Calculated properties

Q: What does MACE-MPA-0 (machine-learned potential) give for Nb2Ti2C3N (I4/mmm)?
A: The shear modulus (Hill average) is 184.9 GPa, the Young's modulus (Hill average) is 458.6 GPa, the highest zone-centre vibration of the computed cell is 666.7 cm⁻¹, the energy of mixing from NbTiN2 and NbTiC2 in the P4/mmm structure is -42.38 meV/atom, the Poisson's ratio (Hill average) is 0.240 and the longitudinal speed of sound in a polycrystal is 9.142 km/s.

Task: estimate the GFN1-xTB (tight binding) result for In3P2As (I-4m2).
Answer: shear modulus (Hill average) 20.71 GPa, Young's modulus (Hill average) 55.96 GPa, elastic constant C11 95.44 GPa, elastic constant C12 39.17 GPa, elastic constant C13 52.99 GPa and elastic constant C33 82.20 GPa

Task: estimate the MACE-MPA-0 (machine-learned potential) result for Cd₂Mg₂SeTe₃ (C2).
Answer: shear modulus (Hill average) 12.90 GPa, Young's modulus (Hill average) 34.47 GPa and Poisson's ratio (Hill average) 0.336

Q: What does SevenNet-0+D3(BJ) (machine-learned potential) give for LaNaOSe (R3m) (remark: doubtful: the cell is unstable against strain in DFT)?
A: The shear modulus (Hill average) is 14.52 GPa, the Young's modulus (Hill average) is 39.49 GPa, the elastic constant C11 is 103.2 GPa, the elastic constant C12 is 63.25 GPa, the elastic constant C13 is 27.48 GPa and the elastic constant C33 is 43.80 GPa.